Simulation summary

Calculations on the elementary step CH3CH(CH3)NC(CH3)(O)NCH(CH3)CH3* + * → CH3CH(CH3)NC(CH3)O* + CH3CH(CH3)N* on Cu(111) with harmonic transition-state theory on rev-vdW-DF2 (remark: this method missed its lab check on barriers) yield a log10 of the forward rate constant in s⁻¹ (200 °C) of 10.7, a log10 of the forward rate constant in s⁻¹ (300 °C) of 11.1, a log10 of the forward rate constant in s⁻¹ (400 °C) of 11.4 and a log10 of the backward rate constant in s⁻¹ (300 °C, per site at unit coverages) of -7.3.
Calculations on B2 rhodium aluminide with RPBE + Boltzmann transport with electron-phonon scattering (remark: the same calculation in r2SCAN missed its lab check) yield a phonon-limited resistivity at 295 K of 4.89 μΩ cm and an electron mean free path at 295 K, as ρλ over the phonon-limited resistivity of 34.9 nm.
With r2SCAN+rVV10//rev-vdW-DF2, we obtain for the elementary step CH3NHCHCH* → CH3NCHCH* + H* at the Co/Si-terminated (100) surface of CoSi (remark: the same calculation in rev-vdW-DF2 missed its lab check; the slab's lower magnetic state isn't used) an activation barrier from the adsorbed reactant of 0.74 eV.
Calculations on ZnO (space group P6_3mc) doped with 5.9×10²⁰ cm⁻³ of Ga replacing 1.39% of the Zn atoms (periodic array of neutral dopants, at the undoped r2SCAN lattice, no spin-orbit coupling) with r2SCAN (remark: not checked against measurements) yield a Fermi level above the conduction band edge (undoped host with as many electrons in rigid bands) of 0.869 eV and a density of states at the Fermi level (undoped host with as many electrons in rigid bands) of 1.4e+21 per eV per cm³.
With r2SCAN-D4//ωB97X-D3(BJ), we obtain for I⁻ formation from gas-phase AlI by electron attachment with loss of atomic Al (remark: not checked against measurements) a thermochemical threshold energy at 0 K of 0.65 eV.
With rev-vdW-DF2, we obtain for free-standing monolayer phosphorene with an Sb adatom (remark: not checked against measurements) a binding energy of the free neutral atom to the sheet (positive if bound) of 1.23 eV.
Calculations on LiRuIn2 intermetallic (Fm-3m) (r2SCAN structure) with LAK + Boltzmann transport with a constant mean free path (remark: the same calculation in r2SCAN missed its lab check; the mean Hall coefficient's sign depends on the scattering that is assumed) yield an ordinary weak-field Hall coefficient at 295 K (negative if electron-like) of -0.557 ×10⁻¹⁰ m³/C.
With scalar-relativistic r2SCAN, we obtain for an isolated pair of neutral Ge and Au atoms (lowest electronic state found, relative to the separate atoms) (remark: not checked against measurements) an interaction energy (1.4 Å apart) of 29.25 eV, an interaction energy (1.5 Å apart) of 16.99 eV, an interaction energy (1.6 Å apart) of 9.165 eV, an interaction energy (1.8 Å apart) of 1.025 eV, an interaction energy (2 Å apart) of -2.086 eV and an interaction energy (2.2 Å apart) of -3.049 eV.
With r2SCAN+rVV10, we obtain for the reaction [C6H17N2Si]* + TiCl4 → Cl* + [C6H17N2Si]TiCl3* at a full inhibitor layer of bis(dimethylamino)dimethylsilane (bound by SiMe2(NMe2)2 → SiC6H17N2* + ½ H2; 1.9 per nm²) on bare Ru(0001) surface (1.57 nm² cell) (remark: not checked against measurements) a reaction energy (from the separated reactants to the adsorbed products) of -1.05 eV.
Calculations on HF* → F* + H* on F-precovered Mo(321) (10.8 F atoms/nm²) (1.11 nm² cell) with harmonic transition-state theory on r2SCAN+rVV10//rev-vdW-DF2 (remark: the same calculation in rev-vdW-DF2 missed its lab check on clean surfaces' barriers; the barrier may be too high, as the path starts above the reactants' lowest state) yield a log10 of the forward rate constant in s⁻¹ (200 °C) of 6.9, a log10 of the forward rate constant in s⁻¹ (300 °C) of 7.8, a log10 of the forward rate constant in s⁻¹ (400 °C) of 8.4, a log10 of the backward rate constant in s⁻¹ (300 °C, per site at unit coverages) of 0.8 and a log10 of the reaction probability per collision from the gas (300 °C, if the layer doesn't block it) of -3.8.
With ωB97M-V//ωB97X-D3(BJ), we obtain for the gas-phase dissociative ionization e⁻ + InH2(OMe) → InH2 + OCH3⁺ (rearranged) + 2 e⁻ (remark: not checked against measurements) a thermochemical threshold energy at 0 K of 10.47 eV.
Calculations on the conversion of adsorbed CH3C and adsorbed oxygen into adsorbed CH2C and adsorbed OH on Ir(211) with optB88-vdW//rev-vdW-DF2 (remark: not checked against measurements) yield a reaction energy (each species adsorbed separately) of 0.18 eV.
Calculations on Tc on Hf's site in monoclinic HfO2 (net spin 0 μB at charge +3 and 1 μB at charge +2) with HISS (remark: such values missed their lab check) yield a vertical emission energy if radiative (electron capture at charge +3) of 5.03 eV.
Calculations on the reaction AcOH → OAc* + H* (by O-H scission, with the H going to the surface's N; AcOH = acetic acid) on clean TiN(100) (1.16 nm² cell, gas at 10 Pa) with transition-state theory on r2SCAN+rVV10 (remark: this method missed its lab check on sticking probabilities; its electronic state is in doubt; the product can fall back, so it assumes a further step that takes 1 s; the saddle may be that of another motion) yield a log10 of the net rate per site in s⁻¹, ignoring competing reactions (150 °C) of 4.5, a log10 of the net rate per site in s⁻¹, ignoring competing reactions (250 °C) of 4.1, a log10 of the net rate per site in s⁻¹, ignoring competing reactions (350 °C) of 1.5 and a log10 of the net rate per site in s⁻¹, ignoring competing reactions (450 °C) of -0.5.
Calculations on a free pair of neutral mercury and thallium atoms (lowest electronic state found, spin-unrestricted) with scalar-relativistic r2SCAN yield an expectation value of S² (1 Å apart) of 0.75, an expectation value of S² (1.1 Å apart) of 0.76, an expectation value of S² (1.2 Å apart) of 0.76, an expectation value of S² (1.3 Å apart) of 3.76, an expectation value of S² (1.4 Å apart) of 3.76 and an expectation value of S² (1.5 Å apart) of 3.76.
Calculations on a shorted capacitor of polar (Pca21) HfO2 (001) between W(110) electrodes (6 cation planes thick, bcc W strained to fit the film, abrupt single-domain model, polarization counted from cubic fluorite) with TASK on r2SCAN+rVV10 geometries (remark: the same calculation in r2SCAN+rVV10 missed its lab check; the film is so thin that its interfaces distort its middle; includes any change in the interface's bonding) yield a change in the electron barrier on polarization switching (pointing away from the electrode minus toward it) of -0.29 eV.